First-principles data

We ran r2SCAN+rVV10 on a dilute Ta solute on Sn's site in α-SnO [P4/nmm] and found that its enthalpy of solution at saturation is 3.93 eV, its relaxation volume ΔV_rel is -6.0 Å³ per solute atom and its binding energy Eb of the most strongly bound adjacent solute–vacancy pair is 1.74 eV.
We ran r²SCAN on a (110)-oriented tetragonal AuGa2Sc2 surface [P4/mbm] (outermost layer half a plane of Sc, subsurface 2 Au) and found that its work function Φ is 3.39 eV.